DFT results

GaNiY2Ge5 [Amm2] / DFT (r2SCAN) / minimum nickel–germanium bond distance d_min: 2.28 Å / minimum nickel–gallium bond distance d_min: 2.40 Å / minimum gallium–germanium bond distance d_min: 2.46 Å / shortest Ge–Ge distance: 2.51 Å / minimum yttrium–germanium bond distance d_min: 2.99 Å
FeTi2P [P21/m] / DFT (r2SCAN) / Ti 3d partial density of states at the Fermi level per eV per Ti atom: 0.66 / Fe 3d partial density of states at the Fermi level per eV per Fe atom: 0.55 / P 3p partial density of states at the Fermi level per eV per P atom: 0.13
L21 GaCu2Sc / DFT (r2SCAN) / C11: 153 GPa / C12: 102 GPa / C44: 68.2 GPa
CsBiGeS4 [P21/c] / r2SCAN+rVV10 / electron effective mass m*: 0.63 m₀
SnRuS [P21/c] / DFT (r2SCAN) / bulk modulus B_0: 123 GPa
Pt7Ni4 [P-1] / DFT (r2SCAN) / ω_p: 4.19 eV / square root of the mean-square Fermi velocity: 3.37 ×10⁵ m/s / interconnect figure of merit ρλ: 11.6 ×10⁻¹⁶ Ω m² / minimum plasma energy ħω_p: 3.91 eV / ω_p,max: 4.38 eV / ρ × λ (best axis): 10.7 ×10⁻¹⁶ Ω m²
ordered Hf0.25Zr0.75O2 [P1] / DFT (r2SCAN) / C24: -1.3 GPa / C25: -0.5 GPa / C26: -2.8 GPa / C34: 0.9 GPa / C35: -0.1 GPa / C36: -0.3 GPa
BiBa4AsO [Cmcm] / r2SCAN+rVV10 / E_hull: 19 meV/atom / energy of cohesion: 4.23 eV/atom / D_calc: 5.78 g cm⁻³ / energy of formation including the spin-orbit interaction: -1.747 eV/atom
La2RhIrSn4 [Amm2] / DFT (r2SCAN) / average net Bader charge per La atom: 1.56 e / average net Bader charge per Rh atom: -1.17 e / average net Bader charge per Ir atom: -1.53 e / average net Bader charge per Sn atom: -0.10 e
Y2S3 [Pnma] / DFT (r2SCAN) / average net Bader charge per Y atom: 2.02 e / average net Bader charge per S atom: -1.35 e
AlVAsO [P4/nmm] / DFT (r2SCAN) / occupation n_3d per V atom: 4.0 / centroid of the occupied V 3d PDOS (E_F = 0): -1.46 eV / occupation n_3p per Al atom: 1.0 / centroid of the occupied Al 3p PDOS (E_F = 0): -6.49 eV / occupation n_4s per As atom: 1.6 / centroid of the occupied As 4s PDOS (E_F = 0): -10.87 eV
SnGa3Zn4Ba2 [P-4m2] / DFT (r2SCAN) / density of states at the Fermi level: 0.41 per eV per atom
Ba3HfF10 [Cmcm] / r2SCAN shifted to the HSE06 gap / zero-frequency electronic refractive index: 1.55 / high-frequency dielectric constant: 2.39 / refractive index at a wavelength of 589 nm: 1.56 / Δn (long-wavelength limit): 0.018 / Δn at 589 nm: 0.018 / Abbe number: 97
inverse Heusler RhFe2Ge / DFT (r2SCAN) / imaginary part of the interband dielectric function at 0.5 eV: 33 / imaginary part of the interband dielectric function at 0.75 eV: 15 / imaginary part of the interband dielectric function at 1 eV: 13 / imaginary part of the interband dielectric function at 1.25 eV: 19 / imaginary part of the interband dielectric function at 1.5 eV: 30 / imaginary part of the interband dielectric function at 2 eV: 22
Pd12CoCr3 [P4/mmm] / DFT (r2SCAN) / mean Bader basin volume V_Bader of Cr: 10.7 Å3 / mean Bader basin volume V_Bader of Co: 11.0 Å3 / mean Bader basin volume V_Bader of Pd: 15.9 Å3
FeNiRh [Imm2] / DFT (r2SCAN) / average net Bader charge per Fe atom: 0.60 e / average net Bader charge per Ni atom: -0.09 e / average net Bader charge per Rh atom: -0.51 e